MoOCl₄* → MoOCl₃* + Cl* on Mo(110) precovered with 5.3 NH/nm², surface cell area 1.12 nm²
functional: harmonic transition-state theory on RPBE//rev-vdW-DF2
remark: the layer rearranges into a higher form than its reference, and a lower one may exist; no saddle, as the path falls straight to the products; may be too fast, as any rise to the separated fragments isn't counted
log10 of the reactive sticking coefficient at 300 °C, neglecting site blocking by the layer: 0.0

reaction Ru(cymene)(chd)* → Ru(cyclo[CH2CHCHCHCHCH])(cymene)* + H* on Ru(0001) precovered with 3.8 NH per nm², 1.59 nm² cell, chd: 1,3-cyclohexadiene, cymene: p-cymene
functional: harmonic transition-state theory on RPBE//rev-vdW-DF2
remark: any barrier to entering the layer is left out; may be too fast, as any rise to the separated fragments isn't counted
log10 of the reactive sticking coefficient at 300 °C, neglecting site blocking by the layer: -23.3